Computed values

formula; symmetry; functional; result
La2Rh4PdGe3; P-4m2; r2SCAN; "average Bader volume of La 20.6 Å3; average Bader volume of Rh 19.5 Å3; average Bader volume of Pd 18.2 Å3; average Bader volume of Ge 16.3 Å3"
BaPt6B2; P6/mmm; r2SCAN; formation energy from the elements -0.55 eV atom⁻¹
La2PtS; R-3m; r2SCAN+rVV10; interband ε_2 averaged over 800–2500 nm 21
Ba2Pd4SnSb3; P-4m2; r2SCAN; "barium 5p occupation number per atom 6.0; Ba 5p-band center vs. E_F (occupied states) -13.42 eV; palladium 4d occupation number per atom 9.4; Pd 4d-band center vs. E_F (occupied states) -3.11 eV; tin 5s occupation number per atom 1.6; Sn 5s-band center vs. E_F (occupied states) -7.13 eV"
TlAgScCl6; C2; r2SCAN+rVV10 shifted to the HSE06 gap; "long-wavelength limit of the optical refractive index n_∞ 2.31; ε_∞ 5.32; real part of the complex refractive index at 589 nm 1.78; static electronic birefringence 0.625; Δn at 589 nm 0.556; E_onset (direct absorption, α = 1/μm) 1.18 eV"
Y5Rh2Ga; I4/mcm; r2SCAN; volume 24.4 Å³ per atom
Zr2NiPd3Al2; P3m1; r2SCAN; "R at λ = 450 nm 50 %; R at λ = 550 nm 46 %; R at λ = 633 nm 40 %; R at λ = 650 nm 38 %"
Y5Mg4Al; P4/mmm; r2SCAN; "L* (CIELAB colour) 78; CIELAB a* 1; b* (CIELAB color) -1; C* (CIELAB color) 1"
Ti3VC2As2; P3m1; r2SCAN; formation energy from the elements -0.92 eV atom⁻¹
SrLaPt2As2; P-3m1; r2SCAN; "V_zz at the Sr nucleus -2.21 ×10²¹ V/m²; η of the EFG at Sr 0.00; magnitude of C_Q(Sr) 16.3 MHz; Sr NQR frequency ν_NQR (highest line) 2.72 MHz; V_zz at the La nucleus -1.92 ×10²¹ V/m²; η of the EFG at La 0.00"
VMo3Rh6; P21/m; r2SCAN; "average partial charge on vanadium by Bader partitioning 1.07 e; average partial charge on molybdenum by Bader partitioning 0.77 e; average partial charge on rhodium by Bader partitioning -0.56 e"
Sr3Mn2TaO9; P-3m1; r2SCAN+U; "bandgap pressure coefficient α_P -10.0 meV/GPa; calculated ∂E_g/∂(ln V) 1.73 eV; calculated volume deformation potential of the minimum direct band gap 1.71 eV; slope of ln(magnetic moment) vs. ln(volume) 0.44; incompressibility K 173 GPa"